Q: What does LAK with a full core hole on r2SCAN geometries give for an O atom (neighbours Zn at 1.90 Å (which has 4 O), Zn at 1.99 Å (5 O), In at 2.18 Å (5 O), Ga at 2.19 Å (5 O)) in amorphous In-Ga-Zn-O (In:Ga:Zn = 2:1:3) (melt-quench model no. 2, without defects, 1 eV smearing, energy calibration from the experimental ZnO peak position) (remark: not checked against measurements; a learned potential made the glass)?
A: The O K-edge absorption cross section at the 1st of 2 peaks is 1.10 Mb and the peak absorption cross section at the oxygen K edge (2nd peak out of 2) is 0.81 Mb.